Calculated properties

| Crystal | System | Method | Remark | Result |
|---|---|---|---|---|
| amorphous HfO2 with 6.7 OH per nm² | O atom (bonded to Mo, and to Hf of the surface) of intact adsorbed MoO2Cl2, coverage 0.84 per nm² | r2SCAN on r2SCAN+rVV10 geometries | one small patch, and a learned potential made the glass | Bader charge on O in the ground state -0.93 e; QTAIM charge of O in the presence of the core hole, including the hole's charge -0.63 e; increase in the adsorbate's Bader electron population with the core hole (an overestimate of the charge transfer) 0.26 |
| polar dissociation of an isolated CHClBr2 molecule to CHBr2⁺ and Cl⁻ by electron impact | - | CCSD(T)//ωB97X-D3(BJ) | not checked against measurements | thermochemical reaction threshold ΔE(0 K) 7.70 eV |
| a-SiO2 with an OH site density of 4.1 sites/nm² | reaction [C2H2N3]* + HfCp(NMe2)3 → NMe2* + [C2H2N3]Hf(C5H5)(NMe2)2 (HfCp(NMe2)3 = (cyclopentadienyl)tris(dimethylamido)hafnium) at a full inhibitor layer of 1,2,4-triazole (bound by triazole + OH* → C2H2N3* + H2O; 3.4 per nm²), less one molecule per cell,, lateral cell area 1.45 nm², under 10 Pa of gas | transition-state theory on r2SCAN+rVV10 | not checked against measurements; a higher saddle may lie on the way; an unconfirmed saddle; one patch of a glass that a learned potential made; the by-product is still bonded; the slab has a lower form; with estimated vibrations | common logarithm of the net per-site reaction rate in s⁻¹ at 150 °C, competition from other reactions ignored -1.6; common logarithm of the net per-site reaction rate in s⁻¹ at 250 °C, competition from other reactions ignored -2.0; common logarithm of the net per-site reaction rate in s⁻¹ at 350 °C, competition from other reactions ignored -2.3 |
| Si(100) (2×1) reconstructed surface with every dimer atom capped by one H | reaction Si-H* + PCl3 → Si-Cl* + PHCl2, 1.18 nm² supercell | r2SCAN+rVV10 | this method missed its lab check on barriers | transition-state energy relative to the adsorbed state 1.25 eV; ETS − E(separated reactants) 0.93 eV |
| clean (110) surface of RuAl | surface Al atom (bonded to 6 Ru and 4 Al, and to Cl of the adsorbate; level with the adsorbate-free surface's top heavy atom) beside reacted AlMeCl2 (split into CH3AlCl (on Ru) and Cl (on Al and Ru)), at a coverage of 1.00/nm² | RPBE ΔSCF on r2SCAN+rVV10 geometries | its lab check passed, but had no case like this; its calibration, in a metal, may not carry over; other products may be lower | Fermi-referenced Al 2p3/2 XPS binding energy calibrated to a single measured peak 72.49 eV |
| reaction Al(C2H5)(Cp)* → Al(Cp)* + C2H5* on Al/Ir-terminated IrAl(110) | - | RPBE//rev-vdW-DF2 | no saddle, as the path falls straight to the products | E_max(proposed path) − E(adsorbed reactant) 0.93 eV |
| the reactant complex of the gas-phase ligand exchange Pt(acac)2 + AlCl3 → Pt(acac)Cl + Al(acac)Cl2 | singlet; acac: acetylacetonate | PW6B95-D3(BJ)//ωB97X-D3(BJ) | not checked against measurements; a run didn't converge | enthalpy change from the free reactants at 298 K -124.7 kJ mol⁻¹ |
| a-Si3N4 slab terminated by NH2 (4.3 nm⁻²) and NH (4.3 nm⁻²) | reaction Ru(dmbd)(CO)3 → RuC9H10O3(NH2)* (in which the surface's Si-N bond parts, with what it took from the surface in brackets; Ru(dmbd)(CO)3 = tricarbonyl(2,3-dimethylbutadiene)ruthenium), lateral cell area 1.16 nm², under 10 Pa of gas | transition-state theory on rev-vdW-DF2//r2SCAN+rVV10 | this method missed its lab check on sticking probabilities; its edge-sharing tetrahedra may be unusually reactive; one patch of a glass that a learned potential made; the slab has a lower form; with estimated vibrations | decadic logarithm of the rate coefficient in s⁻¹ for reaction out of the adsorbed state at 250 °C -5.3 |
| MoCl5 adsorbed on hydroxylated rutile SnO2(110), with 4.7 terminal OH and 4.7 bridging OH per nm² | coverage 0.78 per nm², intact | RPBE-D3//r2SCAN+rVV10 | not checked against measurements; depends on the slab's thickness | ΔE_ads (negative means binding) -0.95 eV |
| Ti(NH)_ads → Ti_ads + NH_ads step on the N/Ti-terminated TiN(100) surface | - | r2SCAN+rVV10//rev-vdW-DF2 | this method puts whole depositions too far uphill | reaction energy at infinite separation of the adsorbed species 2.11 eV |
| BCl3/Pt(111), clean surface | adsorbed without dissociation, 0.94/nm² | r2SCAN+rVV10 | - | net charge of the adsorbed species by Bader partitioning -0.05 e; work function shift upon adsorption -0.05 eV |
| fluorine-terminated m-ZrO2(-111) with a F surface density of 18.0 nm⁻² | reaction Zr* + 4 F* + H(Me2amd)(g) → Zr vacancy + ZrF3(Me2amd)(g) + HF(g) (Me2amd = N,N'-dimethylacetamidinate) at a top Zr atom (originally bonded to already come out onto the surface, 6.4 Å from its site, and has 6 F), 1.33 nm² supercell with the surface rebuilt | HSE06-D3(BJ)//r2SCAN+rVV10 | r2SCAN+rVV10 missed its lab check on which materials etch; the surface has many rebuilt forms, and lower ones may exist; the surface is metastable, as it has a lower form | ΔE_rxn per atom removed (overall reaction) 2.69 eV |
| gas-phase ion-pair formation e⁻ + Ti(NMe2)2(OH)2 → Ti(NMe2)(OH)2⁺ + NMe2⁻ + e⁻ | - | r2SCAN-D4//ωB97X-D3(BJ) | not checked against measurements | thermochemical reaction threshold ΔE(0 K) 9.04 eV |
| gas-phase reaction Nb(NtBu)Me3 → Nb(NtBu)Me2 + Me | - | PBE0-D3(BJ) | not checked against measurements | bond dissociation enthalpy (BDE) at 298 K 299.2 kJ mol⁻¹; entropy of reaction, ΔS_rxn (T = 298 K, P = 1 bar) 162 J/(mol K) |
| process e⁻ + YH2(OH) → YH2 + OH⁻ (dissociative attachment, gas phase) | - | PBE0-D3(BJ)//ωB97X-D3(BJ) | not checked against measurements | thermochemical reaction threshold ΔE(0 K) 3.85 eV |
| a free-standing (110) film of 6 cation layers cut from rutile (P42/mnm) TiO2 | 2×1 cell, bare | r2SCAN+rVV10 | not checked against measurements | average bond length d_avg in cation layer 1 from the surface (mean of both sides of the slab) 1.916 Å; average bond length d_avg in cation layer 2 from the surface (mean of both sides of the slab) 1.941 Å; average bond length d_avg in cation layer 3 from the surface (mean of both sides of the slab) 1.947 Å |